Calculated properties

Task: estimate the r²SCAN+rVV10 result for the reaction Hf(NMe2)4 → Hf(NMe2)3* + NMe2* (Hf(NMe2)4 = tetrakis(dimethylamido)hafnium) on F-terminated amorphous HfO2 (6.7 F nm⁻²) (1.19 nm² supercell) (remark: not checked against measurements; one patch of a glass that a learned potential made; the slab has a lower form).
Answer: reaction energy (from the separated reactants to the adsorbed products) -3.01 eV